Relaxed structures from a DFT study of Mn on Ga's site next to P on N's site in GaN (P63mc)

They can include metastable forms and reference structures, such as a clean host or a free molecule. Learned potentials proposed many of the starting structures, and made any amorphous part.

A periodic cell (Ga149MnN149P, charge +2, net moment 2 μB), relaxed in r2SCAN:
300
Lattice="15.919 0 0 -7.9595 13.7863 0 0 0 15.5531" pbc="T T T"
Ga -0.013 1.831 0.017
Ga 6.38 1.831 0.017
Ga 9.557 1.835 0.002
Ga 12.728 1.835 0.002
Ga -1.655 4.607 0.012
Ga 8.021 4.607 0.012
Ga 11.143 4.599 0.003
Ga -3.195 7.359 0.004
Ga -0.041 7.401 0.012
Ga 3.183 7.367 0.017
Ga 6.408 7.401 0.012
Ga 9.561 7.359 0.004
Ga -4.776 10.098 0.004
Ga -1.596 10.108 0.003
Ga 1.591 10.117 0.002
Ga 4.775 10.117 0.002
Ga 7.962 10.108 0.003
Ga -6.39 12.808 0.012
Ga -3.163 12.808 0.012
Ga 0.005 12.863 0.002
Ga 3.183 12.867 0.001
Ga 6.361 12.863 0.002
Ga 3.183 1.597 0.067
Ga 1.382 4.716 0.067
Ga 4.984 4.716 0.067
N 0 1.838 1.96
N 3.183 1.812 1.978
N 6.367 1.838 1.96
N 9.552 1.839 1.952
N 12.734 1.839 1.952
N -1.601 4.598 1.958
N 1.568 4.609 1.978
N 4.798 4.609 1.978
N 7.967 4.598 1.958
N 11.143 4.597 1.953
N -3.187 7.354 1.954
N -0.007 7.359 1.958
N 3.183 7.352 1.96
N 6.373 7.359 1.958
N 9.553 7.354 1.954
N -4.776 10.108 1.954
N -1.594 10.109 1.953
N 1.59 10.11 1.952
N 4.776 10.11 1.952
N 7.96 10.109 1.953
N -6.37 12.859 1.958
N -3.182 12.859 1.958
N -0.001 12.866 1.952
N 3.183 12.867 1.952
N 6.367 12.866 1.952
Ga 1.573 0.902 2.615
Ga 4.793 0.902 2.615
Ga 7.968 0.914 2.595
Ga 11.143 0.917 2.594
Ga 14.318 0.914 2.595
Ga -0.024 3.669 2.615
Ga 3.183 3.676 2.575
Ga 6.39 3.669 2.615
Ga 9.559 3.674 2.6
Ga 12.727 3.674 2.6
Ga -1.6 6.438 2.6
Ga 7.966 6.438 2.6
Ga 11.143 6.434 2.597
Ga 1.586 6.458 2.615
Ga 4.781 6.458 2.615
Ga -3.185 9.191 2.597
Ga -0.002 9.199 2.6
Ga 3.183 9.201 2.595
Ga 6.369 9.199 2.6
Ga 9.551 9.191 2.597
Ga -4.776 11.94 2.6
Ga -1.586 11.942 2.6
Ga 1.593 11.949 2.594
Ga 4.773 11.949 2.594
Ga 7.953 11.942 2.6
N 7.962 0.918 4.545
N 11.143 0.919 4.545
N 14.324 0.918 4.545
N 3.183 3.676 4.531
N 9.553 3.675 4.549
N 12.733 3.675 4.549
N -1.594 6.434 4.549
N 7.96 6.434 4.549
N 11.143 6.433 4.547
N -3.184 9.191 4.547
N -0.001 9.193 4.549
N 3.183 9.194 4.545
N 6.367 9.193 4.549
N 9.55 9.191 4.547
N -4.776 11.947 4.549
N -1.591 11.947 4.549
N 1.592 11.948 4.545
N 4.775 11.948 4.545
N 7.957 11.947 4.549
N 1.587 0.916 4.557
N 4.779 0.916 4.557
N -0.006 3.674 4.557
N 6.372 3.675 4.557
N 1.59 6.439 4.557
N 4.776 6.439 4.557
Ga -0.009 1.833 5.187
Ga 3.183 1.835 5.177
Ga 6.375 1.833 5.187
Ga 9.554 1.837 5.186
Ga 12.732 1.837 5.186
Ga -1.601 4.599 5.187
Ga 1.589 4.597 5.177
Ga 4.778 4.597 5.177
Ga 7.967 4.599 5.187
Ga 11.143 4.597 5.187
Ga -3.187 7.354 5.186
Ga -0.008 7.359 5.187
Ga 3.183 7.362 5.187
Ga 6.374 7.359 5.187
Ga 9.554 7.354 5.186
Ga -4.776 10.107 5.186
Ga -1.594 10.109 5.187
Ga 1.591 10.113 5.186
Ga 4.775 10.113 5.186
Ga 7.96 10.109 5.187
Ga -6.37 12.858 5.187
Ga -3.183 12.858 5.187
Ga 0.002 12.865 5.186
Ga 3.183 12.867 5.184
Ga 6.364 12.865 5.186
N -0.005 1.836 7.138
N 3.183 1.835 7.137
N 6.371 1.836 7.138
N 9.551 1.838 7.139
N 12.734 1.838 7.139
N -1.597 4.597 7.139
N 1.588 4.597 7.137
N 4.778 4.597 7.137
N 7.963 4.597 7.139
N 11.143 4.596 7.139
N -3.186 7.353 7.138
N -0.004 7.356 7.139
N 3.183 7.358 7.138
N 6.371 7.356 7.139
N 9.552 7.353 7.138
N -4.776 10.109 7.138
N -1.593 10.11 7.139
N 1.591 10.111 7.139
N 4.775 10.111 7.139
N 7.959 10.11 7.139
N -6.369 12.863 7.139
N -3.184 12.863 7.139
N 0 12.867 7.139
N 3.183 12.867 7.137
N 6.366 12.867 7.139
Ga 3.183 3.676 7.737
Ga 1.582 0.911 7.756
Ga 4.784 0.911 7.756
Ga 7.966 0.915 7.775
Ga 11.143 0.917 7.775
Ga 14.32 0.915 7.775
Ga -0.012 3.673 7.756
Ga 6.379 3.673 7.756
Ga 9.555 3.675 7.774
Ga 12.73 3.675 7.774
Ga -1.597 6.436 7.773
Ga 1.589 6.446 7.756
Ga 4.778 6.446 7.756
Ga 7.964 6.436 7.773
Ga 11.143 6.435 7.774
Ga -3.185 9.19 7.774
Ga -0.001 9.195 7.774
Ga 3.183 9.199 7.775
Ga 6.368 9.195 7.774
Ga 9.552 9.19 7.774
Ga -4.776 11.943 7.773
Ga -1.589 11.945 7.774
Ga 1.593 11.949 7.775
Ga 4.773 11.949 7.775
Ga 7.955 11.945 7.774
N 1.582 0.913 9.722
N 4.784 0.913 9.722
N 7.959 0.919 9.731
N 11.143 0.919 9.729
N 14.326 0.919 9.731
N -0.01 3.671 9.722
N 3.183 3.676 9.718
N 6.376 3.671 9.722
N 9.552 3.675 9.73
N 12.734 3.675 9.73
N -1.593 6.434 9.728
N 1.591 6.444 9.722
N 4.775 6.444 9.722
N 7.96 6.434 9.728
N 11.143 6.434 9.728
N -3.185 9.191 9.728
N 0 9.192 9.73
N 3.183 9.192 9.731
N 6.366 9.192 9.73
N 9.551 9.191 9.728
N -4.776 11.947 9.728
N -1.591 11.948 9.73
N 1.592 11.948 9.729
N 4.775 11.948 9.729
N 7.958 11.948 9.73
Ga 3.183 1.812 10.268
Ga 1.568 4.609 10.268
Ga 4.798 4.609 10.268
Ga -0.009 1.833 10.359
Ga 6.375 1.833 10.359
Ga 9.554 1.837 10.365
Ga 12.731 1.837 10.365
Ga -1.603 4.6 10.358
Ga 7.97 4.6 10.358
Ga 11.143 4.598 10.361
Ga -3.188 7.355 10.364
Ga -0.01 7.36 10.358
Ga 3.183 7.362 10.359
Ga 6.376 7.36 10.358
Ga 9.554 7.355 10.364
Ga -4.776 10.106 10.364
Ga -1.595 10.109 10.361
Ga 1.59 10.114 10.365
Ga 4.776 10.114 10.365
Ga 7.961 10.109 10.361
Ga -6.37 12.856 10.358
Ga -3.183 12.856 10.358
Ga 0.002 12.865 10.365
Ga 3.183 12.867 10.366
Ga 6.364 12.865 10.365
N 0.004 1.841 12.323
N 6.362 1.841 12.323
N 9.549 1.84 12.32
N 12.736 1.84 12.32
N 3.183 1.89 12.28
N -1.582 4.598 12.316
N 1.636 4.569 12.28
N 4.73 4.569 12.28
N 7.948 4.598 12.316
N 11.143 4.599 12.315
N 0.002 7.342 12.316
N 3.183 7.347 12.323
N 6.364 7.342 12.316
N -3.184 7.352 12.319
N 9.55 7.352 12.319
N -4.776 10.111 12.319
N -1.595 10.108 12.315
N 1.591 10.108 12.32
N 4.776 10.108 12.32
N 7.962 10.108 12.315
N -6.36 12.875 12.316
N -3.192 12.875 12.316
N -0.003 12.868 12.32
N 3.183 12.867 12.319
N 6.369 12.868 12.32
Mn 3.183 3.676 12.573
Ga 1.554 0.898 12.979
Ga 4.813 0.898 12.979
Ga 7.972 0.912 12.964
Ga 11.143 0.917 12.96
Ga 14.313 0.912 12.964
Ga -0.038 3.654 12.979
Ga 6.404 3.654 12.979
Ga 9.558 3.674 12.957
Ga 12.727 3.674 12.957
Ga -1.6 6.438 12.964
Ga 7.966 6.438 12.964
Ga 11.143 6.436 12.96
Ga 1.592 6.477 12.979
Ga 4.774 6.477 12.979
Ga -3.186 9.19 12.96
Ga -0.002 9.199 12.957
Ga 3.183 9.206 12.964
Ga 6.369 9.199 12.957
Ga 9.553 9.19 12.96
Ga -4.776 11.94 12.964
Ga -1.587 11.943 12.957
Ga 1.593 11.949 12.96
Ga 4.773 11.949 12.96
Ga 7.953 11.943 12.957
P 3.183 3.676 14.718
N 1.556 0.855 14.916
N 4.81 0.855 14.916
N 7.961 0.918 14.914
N 11.143 0.916 14.911
N 14.325 0.918 14.914
N -0.074 3.678 14.916
N 6.441 3.678 14.916
N 9.571 3.671 14.906
N 12.715 3.671 14.906
N -1.602 6.439 14.915
N 7.969 6.439 14.915
N 11.143 6.434 14.911
N 1.553 6.497 14.916
N 4.813 6.497 14.916
N -3.184 9.191 14.911
N -0.006 9.211 14.906
N 3.183 9.193 14.914
N 6.372 9.211 14.906
N 9.551 9.191 14.911
N -4.776 11.937 14.915
N -1.578 11.934 14.906
N 1.594 11.95 14.911
N 4.773 11.95 14.911
N 7.944 11.934 14.906

A periodic cell (Ga149MnN149P, charge +1, net moment 3 μB), relaxed in r2SCAN:
300
Lattice="15.919 0 0 -7.9595 13.7863 0 0 0 15.5531" pbc="T T T"
Ga 3.199 1.83 0.01
Ga 12.73 1.857 0.005
Ga -1.629 4.642 0.009
Ga 1.592 4.615 0.01
Ga 4.769 4.592 0.002
Ga 7.952 4.594 0
Ga 11.13 4.601 0.002
Ga 6.363 7.347 0
Ga 9.544 7.349 0
Ga -0.005 7.365 0
Ga 1.593 10.115 -0.001
Ga 7.958 10.095 0.002
Ga -6.348 12.813 0.009
Ga -3.177 12.857 0
Ga 0.004 12.867 -0.001
Ga 3.186 12.869 0.001
Ga 6.381 12.852 0.005
P 0.011 1.846 1.741
N 6.389 1.841 1.948
N 9.532 1.844 1.947
N -3.204 7.371 1.949
N 3.197 7.371 1.948
N -4.77 10.085 1.949
N 4.77 10.091 1.947
N 3.26 1.831 1.955
N 12.663 1.84 1.952
N 4.773 4.594 1.953
N 7.955 4.597 1.951
N 11.136 4.598 1.954
N -1.637 4.673 1.957
N 1.624 4.667 1.955
N 6.366 7.349 1.951
N 9.545 7.349 1.952
N -0.002 7.368 1.955
N -1.592 10.11 1.952
N 1.593 10.113 1.952
N 7.958 10.103 1.954
N -6.324 12.79 1.957
N 6.333 12.804 1.953
N -3.172 12.858 1.955
N 0.002 12.868 1.952
N 3.177 12.864 1.954
Ga 1.783 0.798 2.642
Ga 14.14 0.811 2.64
Ga 4.832 0.908 2.6
Ga 7.961 0.917 2.595
Ga 11.091 0.914 2.598
Ga 3.185 3.678 2.599
Ga 6.368 3.677 2.592
Ga 9.544 3.679 2.592
Ga 12.725 3.685 2.601
Ga -0.009 3.904 2.643
Ga 4.776 6.434 2.592
Ga 7.956 6.432 2.592
Ga 11.136 6.437 2.593
Ga -1.617 6.493 2.603
Ga 1.61 6.49 2.6
Ga -3.182 9.193 2.597
Ga 0.001 9.204 2.594
Ga 3.182 9.194 2.595
Ga 6.366 9.183 2.592
Ga 9.55 9.183 2.593
Ga -4.737 11.898 2.603
Ga -1.581 11.943 2.594
Ga 1.586 11.945 2.594
Ga 4.745 11.906 2.598
Ga 7.961 11.935 2.601
N 7.96 0.918 4.547
N 11.136 0.918 4.549
N 3.18 3.675 4.549
N 6.366 3.675 4.544
N 9.548 3.676 4.545
N 4.773 6.434 4.544
N 7.957 6.433 4.545
N 11.142 6.435 4.545
N -3.182 9.193 4.548
N 0.001 9.195 4.546
N 3.183 9.193 4.547
N 6.365 9.189 4.545
N 9.552 9.189 4.545
N -1.588 11.947 4.546
N 1.591 11.948 4.546
N 4.771 11.943 4.549
N 1.615 0.903 4.567
N 4.785 0.916 4.551
N 14.306 0.907 4.564
N -0.003 3.705 4.567
N 12.734 3.677 4.551
N -1.595 6.445 4.553
N 1.593 6.444 4.551
N -4.768 11.94 4.553
N 7.96 11.947 4.551
Ga 0.001 1.84 5.158
Ga 3.202 1.842 5.201
Ga 6.374 1.84 5.19
Ga 9.545 1.84 5.19
Ga 12.717 1.845 5.201
Ga -1.608 4.612 5.203
Ga 1.604 4.611 5.202
Ga 4.778 4.598 5.184
Ga 7.957 4.596 5.185
Ga 11.135 4.599 5.185
Ga -3.191 7.358 5.192
Ga 0 7.362 5.19
Ga 3.188 7.358 5.191
Ga 6.367 7.351 5.185
Ga 9.548 7.351 5.185
Ga -4.775 10.102 5.191
Ga -1.591 10.111 5.188
Ga 1.592 10.112 5.188
Ga 4.774 10.104 5.19
Ga 7.958 10.102 5.185
Ga -6.362 12.846 5.203
Ga 6.364 12.849 5.201
Ga -3.177 12.863 5.19
Ga 0.001 12.867 5.188
Ga 3.18 12.865 5.189
N 0.001 1.839 7.12
N 3.187 1.839 7.147
N 6.369 1.839 7.141
N 9.55 1.839 7.141
N 12.732 1.84 7.147
N -1.596 4.599 7.148
N 1.594 4.599 7.148
N 4.776 4.596 7.136
N 7.957 4.595 7.137
N 11.139 4.597 7.136
N -3.188 7.354 7.141
N 0 7.356 7.14
N 3.185 7.354 7.141
N 6.366 7.352 7.137
N 9.549 7.352 7.137
N -4.777 10.107 7.141
N -1.592 10.11 7.139
N 1.592 10.111 7.139
N 4.776 10.109 7.141
N 7.958 10.106 7.136
N -6.367 12.862 7.148
N -3.182 12.866 7.14
N 0.001 12.868 7.139
N 3.183 12.867 7.14
N 6.367 12.865 7.147
Ga 1.591 0.919 7.772
Ga 4.782 0.916 7.779
Ga 7.96 0.919 7.779
Ga 11.138 0.917 7.779
Ga 14.329 0.921 7.773
Ga -0.001 3.677 7.772
Ga 3.189 3.68 7.778
Ga 6.368 3.677 7.778
Ga 9.548 3.678 7.778
Ga 12.727 3.681 7.777
Ga -1.594 6.442 7.777
Ga 1.592 6.441 7.778
Ga 4.776 6.434 7.778
Ga 7.957 6.433 7.777
Ga 11.139 6.435 7.777
Ga -3.183 9.192 7.779
Ga 0 9.195 7.778
Ga 3.183 9.192 7.779
Ga 6.367 9.188 7.778
Ga 9.55 9.188 7.777
Ga -4.77 11.943 7.777
Ga -1.589 11.947 7.778
Ga 1.591 11.948 7.778
Ga 4.771 11.945 7.779
Ga 7.959 11.939 7.777
N 1.591 0.918 9.733
N 4.779 0.916 9.729
N 7.96 0.919 9.731
N 11.141 0.919 9.73
N 14.33 0.921 9.736
N -0.002 3.677 9.733
N 3.185 3.678 9.729
N 6.365 3.676 9.731
N 9.549 3.677 9.73
N 12.728 3.679 9.727
N -1.594 6.441 9.727
N 1.591 6.439 9.729
N 4.774 6.432 9.731
N 7.957 6.433 9.729
N 11.141 6.434 9.73
N -3.183 9.192 9.73
N 0 9.194 9.73
N 3.183 9.192 9.731
N 6.366 9.189 9.73
N 9.55 9.189 9.73
N -4.771 11.944 9.727
N -1.59 11.948 9.73
N 1.592 11.949 9.73
N 4.774 11.947 9.73
N 7.958 11.941 9.727
Ga -1.604 4.605 10.349
Ga -6.365 12.853 10.349
Ga 0.004 1.841 10.36
Ga 3.193 1.84 10.354
Ga 6.37 1.839 10.368
Ga 9.549 1.84 10.368
Ga 12.727 1.843 10.355
Ga 1.598 4.603 10.354
Ga 4.777 4.597 10.37
Ga 7.957 4.596 10.368
Ga 11.136 4.599 10.369
Ga -3.189 7.356 10.366
Ga -0.001 7.358 10.366
Ga 3.185 7.356 10.368
Ga 6.366 7.351 10.368
Ga 9.548 7.351 10.368
Ga -4.776 10.105 10.366
Ga -1.592 10.111 10.368
Ga 1.592 10.112 10.368
Ga 4.775 10.108 10.368
Ga 7.958 10.103 10.368
Ga -3.181 12.864 10.366
Ga 0.001 12.867 10.368
Ga 3.182 12.867 10.367
Ga 6.368 12.858 10.354
N 3.197 1.84 12.311
N 6.37 1.838 12.321
N 9.551 1.84 12.321
N 12.728 1.846 12.312
N -1.613 4.613 12.302
N 1.599 4.607 12.31
N 4.77 4.593 12.325
N 7.955 4.594 12.322
N 11.138 4.597 12.322
N 6.364 7.35 12.322
N -3.191 7.356 12.318
N -0.002 7.356 12.32
N 3.184 7.356 12.321
N 9.547 7.35 12.321
N -4.777 10.103 12.318
N -1.592 10.11 12.32
N 1.592 10.112 12.32
N 4.777 10.11 12.321
N 7.957 10.105 12.322
N -6.364 12.841 12.302
N -3.182 12.864 12.32
N 0.002 12.867 12.32
N 3.186 12.869 12.321
N 6.37 12.857 12.312
N 0.01 1.845 12.354
Ga 1.634 0.881 12.893
Ga 14.301 0.904 12.895
Ga -0.012 3.734 12.893
Ga 4.787 0.913 12.955
Ga 7.961 0.918 12.957
Ga 11.137 0.919 12.956
Ga 3.182 3.676 12.958
Ga 6.365 3.675 12.96
Ga 9.546 3.678 12.96
Ga 12.727 3.684 12.957
Ga 1.592 6.447 12.955
Ga 4.773 6.433 12.96
Ga 7.956 6.432 12.96
Ga 11.138 6.436 12.959
Ga -1.6 6.451 12.955
Ga -3.183 9.192 12.956
Ga 0 9.196 12.959
Ga 3.183 9.194 12.957
Ga 6.366 9.186 12.96
Ga 9.55 9.186 12.959
Ga -4.765 11.933 12.955
Ga -1.588 11.947 12.959
Ga 1.592 11.949 12.959
Ga 4.772 11.943 12.956
Ga 7.962 11.937 12.957
N 1.616 0.843 14.866
N 4.776 0.912 14.91
N 7.963 0.918 14.909
N 11.155 0.922 14.91
N 14.344 0.927 14.875
N -0.052 3.739 14.866
N 3.161 3.664 14.918
N 6.358 3.673 14.914
N 9.546 3.676 14.913
N 12.732 3.685 14.915
N 1.586 6.439 14.909
N 4.768 6.428 14.914
N 7.954 6.43 14.912
N 11.139 6.435 14.913
N -1.602 6.46 14.908
N -3.18 9.194 14.907
N 0.003 9.198 14.911
N 3.184 9.195 14.909
N 6.365 9.187 14.913
N 9.55 9.186 14.913
N -4.759 11.927 14.908
N -1.585 11.948 14.911
N 7.965 11.94 14.915
N 1.598 11.952 14.912
N 4.783 11.956 14.91
Mn 0.048 1.868 15.104
Ga 9.55 1.84 15.55
Ga 4.777 10.108 15.55
Ga 6.373 1.837 15.55
Ga -3.196 7.366 15.551
Ga 3.185 7.359 15.55
Ga -4.771 10.094 15.551
Ga -1.59 10.112 15.551

A periodic cell (Ga149MnN149P, net moment 4 μB), relaxed in r2SCAN:
300
Lattice="15.919 0 0 -7.9595 13.7863 0 0 0 15.5531" pbc="T T T"
Ga 4.775 4.596 0.001
Ga 7.958 4.598 0
Ga 11.141 4.596 0.001
Ga 6.368 7.352 0
Ga 9.548 7.352 0
Ga 7.958 10.11 0.001
P -0.001 1.838 1.733
N 3.267 1.837 1.955
N 6.39 1.844 1.951
N 9.526 1.844 1.951
N 12.65 1.837 1.955
N 4.779 4.598 1.955
N 7.958 4.599 1.953
N 11.137 4.598 1.955
N -1.634 4.669 1.955
N 1.631 4.669 1.955
N -3.202 7.371 1.951
N -0.001 7.366 1.954
N 3.2 7.371 1.951
N 6.369 7.351 1.953
N 9.547 7.351 1.953
N -4.77 10.086 1.951
N -1.593 10.11 1.952
N 1.591 10.11 1.952
N 4.767 10.086 1.951
N 7.958 10.105 1.955
N -6.326 12.795 1.955
N 6.323 12.795 1.955
N -3.174 12.861 1.954
N -0.001 12.867 1.952
N 3.171 12.861 1.954
Ga 1.772 0.815 2.628
Ga 14.144 0.815 2.629
Ga 4.828 0.913 2.597
Ga 7.958 0.917 2.596
Ga 11.088 0.913 2.597
Ga 3.186 3.679 2.593
Ga 6.37 3.679 2.591
Ga 9.546 3.679 2.591
Ga 12.73 3.679 2.593
Ga -0.001 3.886 2.628
Ga 4.778 6.436 2.591
Ga 7.958 6.434 2.592
Ga 11.138 6.436 2.591
Ga -1.614 6.484 2.597
Ga 1.612 6.484 2.597
Ga -3.183 9.192 2.596
Ga -0.001 9.2 2.592
Ga 3.18 9.192 2.596
Ga 6.367 9.187 2.591
Ga 9.55 9.187 2.591
Ga -4.744 11.905 2.597
Ga -1.586 11.944 2.592
Ga 1.583 11.944 2.592
Ga 4.742 11.905 2.597
Ga 7.958 11.944 2.593
N 7.958 0.917 4.549
N 3.182 3.676 4.549
N 6.368 3.676 4.545
N 9.549 3.676 4.545
N 12.734 3.676 4.549
N 4.775 6.435 4.545
N 7.958 6.434 4.546
N 11.141 6.435 4.545
N -3.183 9.192 4.549
N -0.001 9.195 4.546
N 3.18 9.192 4.549
N 6.365 9.19 4.545
N 9.551 9.19 4.545
N -1.59 11.947 4.546
N 1.587 11.947 4.546
N 7.958 11.949 4.549
N 1.616 0.905 4.565
N 4.785 0.916 4.552
N 11.131 0.916 4.552
N 14.3 0.905 4.565
N -0.001 3.706 4.565
N -1.596 6.444 4.552
N 1.593 6.444 4.552
N -4.769 11.941 4.552
N 4.766 11.941 4.552
Ga -0.001 1.838 5.15
Ga 3.199 1.842 5.198
Ga 6.372 1.84 5.189
Ga 9.544 1.84 5.189
Ga 12.717 1.842 5.198
Ga -1.605 4.608 5.198
Ga 1.602 4.608 5.198
Ga 4.778 4.598 5.182
Ga 7.958 4.597 5.184
Ga 11.138 4.598 5.182
Ga -3.19 7.357 5.189
Ga -0.001 7.359 5.188
Ga 3.187 7.357 5.189
Ga 6.367 7.352 5.184
Ga 9.549 7.352 5.184
Ga -4.776 10.104 5.189
Ga -1.592 10.111 5.187
Ga 1.589 10.111 5.187
Ga 4.773 10.104 5.189
Ga 7.958 10.106 5.182
Ga -6.364 12.851 5.198
Ga -3.18 12.864 5.188
Ga -0.001 12.866 5.187
Ga 3.177 12.864 5.188
Ga 6.361 12.851 5.198
N -0.001 1.838 7.117
N 3.185 1.839 7.147
N 6.368 1.84 7.14
N 9.548 1.84 7.14
N 12.731 1.839 7.147
N -1.595 4.598 7.147
N 1.592 4.598 7.147
N 4.777 4.597 7.135
N 7.958 4.596 7.137
N 11.139 4.597 7.135
N -3.188 7.354 7.14
N -0.001 7.356 7.139
N 3.185 7.354 7.14
N 6.367 7.352 7.137
N 9.549 7.352 7.137
N -4.778 10.108 7.14
N -1.593 10.11 7.139
N 1.59 10.11 7.139
N 4.775 10.108 7.14
N 7.958 10.107 7.135
N -6.368 12.864 7.147
N -3.183 12.866 7.139
N -0.001 12.867 7.139
N 3.18 12.866 7.139
N 6.365 12.864 7.147
Ga 1.586 0.922 7.775
Ga 4.779 0.917 7.777
Ga 7.958 0.919 7.779
Ga 11.137 0.917 7.777
Ga 14.33 0.922 7.775
Ga -0.001 3.672 7.775
Ga 3.188 3.68 7.776
Ga 6.367 3.678 7.777
Ga 9.549 3.678 7.777
Ga 12.728 3.68 7.776
Ga -1.594 6.439 7.777
Ga 1.591 6.439 7.777
Ga 4.776 6.434 7.777
Ga 7.958 6.434 7.777
Ga 11.14 6.434 7.777
Ga -3.185 9.191 7.779
Ga -0.001 9.193 7.779
Ga 3.182 9.191 7.779
Ga 6.367 9.189 7.777
Ga 9.549 9.189 7.777
Ga -4.772 11.945 7.777
Ga -1.592 11.947 7.779
Ga 1.589 11.947 7.779
Ga 4.77 11.945 7.777
Ga 7.958 11.941 7.776
N 1.586 0.922 9.738
N 4.779 0.917 9.726
N 7.958 0.918 9.729
N 11.137 0.917 9.726
N 14.33 0.922 9.738
N -0.001 3.672 9.738
N 3.188 3.68 9.723
N 6.367 3.677 9.729
N 9.549 3.677 9.729
N 12.728 3.68 9.723
N -1.593 6.439 9.726
N 1.591 6.439 9.726
N 4.775 6.434 9.729
N 7.958 6.434 9.729
N 11.141 6.434 9.729
N -3.184 9.192 9.729
N -0.001 9.192 9.73
N 3.182 9.192 9.729
N 6.367 9.19 9.729
N 9.55 9.19 9.729
N -4.772 11.945 9.726
N -1.592 11.948 9.73
N 1.589 11.948 9.73
N 4.77 11.945 9.726
N 7.958 11.942 9.723
Ga -0.001 1.838 10.391
Ga 3.192 1.843 10.355
Ga 6.368 1.839 10.368
Ga 9.548 1.839 10.368
Ga 12.724 1.843 10.355
Ga -1.602 4.602 10.354
Ga 1.599 4.602 10.355
Ga 4.777 4.597 10.371
Ga 7.958 4.596 10.37
Ga 11.139 4.597 10.371
Ga -3.187 7.354 10.368
Ga -0.001 7.355 10.369
Ga 3.184 7.354 10.368
Ga 6.367 7.353 10.37
Ga 9.549 7.353 10.37
Ga -4.777 10.108 10.368
Ga -1.593 10.11 10.369
Ga 1.59 10.11 10.369
Ga 4.774 10.108 10.368
Ga 7.958 10.107 10.371
Ga -6.368 12.857 10.355
Ga -3.183 12.866 10.369
Ga -0.001 12.867 10.369
Ga 3.181 12.866 10.369
Ga 6.365 12.857 10.355
N 3.205 1.847 12.3
N 6.371 1.841 12.318
N 9.545 1.841 12.318
N 12.711 1.847 12.3
N -1.612 4.611 12.3
N 1.609 4.611 12.3
N 4.777 4.597 12.323
N 7.958 4.597 12.321
N 11.139 4.597 12.323
N -3.19 7.356 12.318
N -0.001 7.354 12.32
N 3.187 7.356 12.318
N 6.367 7.352 12.321
N 9.549 7.352 12.321
N -4.777 10.104 12.318
N -1.593 10.11 12.321
N 1.59 10.11 12.321
N 4.774 10.104 12.318
N 7.958 10.107 12.323
N -6.365 12.844 12.3
N 6.362 12.844 12.3
N -3.184 12.867 12.32
N -0.001 12.867 12.321
N 3.181 12.867 12.32
N -0.001 1.838 12.393
Ga 1.651 0.885 12.922
Ga 14.266 0.885 12.922
Ga -0.001 3.746 12.922
Ga 4.787 0.919 12.961
Ga 7.958 0.919 12.959
Ga 11.129 0.919 12.961
Ga 3.185 3.678 12.961
Ga 6.368 3.677 12.962
Ga 9.548 3.677 12.962
Ga 12.731 3.678 12.961
Ga -1.599 6.445 12.961
Ga 1.596 6.445 12.961
Ga 4.776 6.435 12.962
Ga 7.958 6.434 12.961
Ga 11.14 6.435 12.962
Ga -3.185 9.191 12.959
Ga -0.001 9.193 12.961
Ga 3.182 9.191 12.959
Ga 6.366 9.189 12.962
Ga 9.55 9.189 12.962
Ga -4.77 11.938 12.961
Ga -1.592 11.948 12.961
Ga 1.589 11.948 12.961
Ga 4.767 11.938 12.961
Ga 7.958 11.945 12.961
N 1.708 0.851 14.855
N 4.803 0.916 14.91
N 7.958 0.917 14.909
N 11.114 0.916 14.91
N 14.209 0.852 14.855
N 3.181 3.676 14.916
N 6.368 3.678 14.914
N 9.548 3.678 14.914
N 12.735 3.676 14.916
N -0.002 3.812 14.855
N 4.777 6.434 14.914
N 7.958 6.434 14.913
N 11.14 6.434 14.914
N -1.605 6.46 14.91
N 1.602 6.46 14.91
N -3.183 9.192 14.909
N -0.001 9.196 14.912
N 3.18 9.192 14.909
N 6.367 9.189 14.914
N 9.549 9.189 14.914
N -4.76 11.925 14.91
N -1.589 11.946 14.912
N 1.586 11.946 14.912
N 4.758 11.926 14.91
N 7.958 11.949 14.916
Mn -0.001 1.838 15.063
Ga -0.001 7.358 15.549
Ga -3.181 12.865 15.549
Ga 3.178 12.865 15.549
Ga 3.206 1.831 15.551
Ga 6.377 1.839 15.551
Ga 9.539 1.839 15.551
Ga 12.711 1.831 15.551
Ga -1.598 4.619 15.551
Ga 1.596 4.619 15.551
Ga -3.192 7.362 15.551
Ga 3.189 7.362 15.551
Ga -4.772 10.1 15.551
Ga -1.593 10.11 15.55
Ga 1.59 10.11 15.55
Ga 4.77 10.1 15.551
Ga -6.351 12.851 15.551
Ga -0.001 12.867 15.55
Ga 6.348 12.851 15.551
